First-principles data

According to DFT (r2SCAN), Sr2N2H in C2/c, #15 has a mean atomic volume of 18 Å^3/atom.
At the DFT-PBEsol level, YCrF6 in R-3, #148 (-4.5% biaxial strain in the (0001) plane, other dimensions held) shows a minimum optical phonon frequency ω_min at the Γ point (imaginary modes negative) of 80.97 1/cm.
According to DFT-PBEsol, Ag2Au in Immm has an electron-phonon coupling strength λ of 0.132 and an electron MFP at room temperature of 44.79 nm.
According to rev-vdW-DF2, LaTiPt2Ge2 in P-3m1, #164 (on the lattice of LaScPt2Ge2) has a density of electronic states g(E) within roughly 0.2 eV on either side of the Fermi level of 0.715 states/eV per atom.
According to MACE-MPA-0+D3(BJ) (machine-learned potential), C2BiO3 in C2/m, #12 (-0.8% biaxial strain in the (100) plane) has a mean atomic volume of 14 Å^3/atom.
At the M06-SX level, Hg2Zn2Se3Te in R3m shows a computed direct band gap of 0.710 eV.
According to DFT-PBEsol, BaAu2P4 in I4/mmm, #139 has a minimum optical phonon frequency ω_min at the Γ point (imaginary modes negative) of 12.18 1/cm, an e-ph resistivity at room temperature (I ∥ ab) of 268.0 μΩ cm, a 300 K lattice-scattering resistivity along c of 110.1 μΩ cm, an electron-phonon coupling strength λ of 1.418 and an electron MFP at room temperature of 2.487 nm.
At the DFT (LDA) level, Sr2Ir3Cu in R-3m, #166 (remark: doubtful: it includes the strain energy of another functional's geometry) shows a formation energy of -0.2 eV per atom.